DFT results

When NiCo₂Pt (P4/mmm, tetragonal) is calculated with r2SCAN, the formation energy is -0.12 eV/atom.
When VRuAgZn (F-43m, cubic) is calculated with MACE-MPA-0 (machine-learned potential), the formation energy is 0.11 eV/atom.
When SrCa3Ga2 (P4mm) is calculated with r2SCAN, the formation energy is -0.34 eV/atom.
When Ta₂Al (Cmcm, orthorhombic) is calculated with r2SCAN, the formation energy is -0.17 eV/atom. As measured, Ta2Al (P42/mnm) has a formation enthalpy of -34.2 kJ/mol (298 K, Knudsen effusion mass spectrometry).
When GeSi7C8 (F-43m) is calculated with vdW-DF2, the formation energy is -0.17 eV/atom.
When Pb₂TeSe₆ (C2/m, monoclinic) is calculated with MACE-MPA-0 (machine-learned potential), the formation energy is -0.16 eV/atom.
We ran WC on HfSi₂GeO₈ (Cmmm, orthorhombic) (remark: doubtful: it includes the strain energy of another functional's geometry) and found that its formation energy is -2.57 eV/atom.
When Hf₂PtSSe₅ (P3m1, trigonal) is calculated with r2SCAN+rVV10, the formation energy is -1.23 eV/atom.
We ran PET-OMAD-S (machine-learned potential) on Pt₄Pd₃Au₅ (Cm, monoclinic) and found that its formation energy is -0.03 eV/atom.
When Ba₃Sr (P-6m2, hexagonal) is calculated with PBEsol, the formation energy is 0.01 eV/atom.
When In2Ga3N5 (I-4m2) is calculated with HSE06, the formation energy is -0.25 eV/atom.
When Ta3Ir6Cu2Au (Immm) is calculated with HSE06, the formation energy is -0.51 eV/atom.
When TaCu3 (Fm-3m) is calculated with rSCAN, the formation energy is 0.13 eV/atom.
We ran r2SCAN+rVV10 on Ge9Sn5 (R3m) (remark: doubtful: it includes the strain energy of another functional's geometry) and found that its formation energy is 0.05 eV/atom.
When GaZrCN (R3m) is calculated with PBEsol, the formation energy is -0.41 eV/atom.
We ran TPSS on BaAu2Sn2 (P21/m) (remark: doubtful: it includes the strain energy of another functional's geometry) and found that its formation energy is -0.62 eV/atom.
We ran rVV10 on HfRh₂Zn (Fm-3m, cubic) and found that its formation energy is -0.82 eV/atom.
We ran PBEsol on Zn₄S₂SeTe (P3m1, trigonal) and found that its formation energy is -0.63 eV/atom.
When InAl4Sb3As2 (I-4m2) is calculated with r2SCAN+D3(BJ), the formation energy is -0.30 eV/atom.
We ran r2SCAN on Na₂GaF₅ (P4/mmm, tetragonal) and found that its formation energy is -2.87 eV/atom.
When Ag2SnSTe2 (P3m1) is calculated with PET-MAD-S 1.6 (machine-learned potential), the formation energy is -0.14 eV/atom.
When Bi2OS2 (P4/nmm) is calculated with r2SCAN (remark: doubtful: it includes the strain energy of another functional's geometry), the formation energy is -0.76 eV/atom.
When BaCa₂Al (P4/mmm, tetragonal) is calculated with r2SCAN+SOC, the formation energy is -0.07 eV/atom.
When TiSi4C5 (I-4) is calculated with PBEsol, the formation energy is -0.16 eV/atom.
We ran r2SCAN on CsNaS (R-3m, rhombohedral) and found that its formation energy is -1.17 eV/atom.
We ran vdW-DF-cx on Hf₂MoRu (P4/mmm, tetragonal) and found that its formation energy is -0.38 eV/atom.
When Y₄CuZn (P4/mmm, tetragonal) is calculated with PBEsol, the formation energy is -0.17 eV/atom.
We ran vdW-DF-cx on Ta2CrMn2Fe (C2/m) (remark: doubtful: it includes the strain energy of another functional's geometry) and found that its formation energy is -0.20 eV/atom.
When CdZn₃Se₃Te (P3m1, trigonal) is calculated with r2SCAN, the formation energy is -0.72 eV/atom.
When MgRhPdZn (F-43m, cubic) is calculated with LDA, the formation energy is -0.58 eV/atom.
When Sr₆SnGeO₂ (Fm-3m, cubic) is calculated with HSE06, the formation energy is -1.51 eV/atom.
We ran r2SCAN on CsRb2TaTe4 (I-42m) and found that its formation energy is -0.98 eV/atom.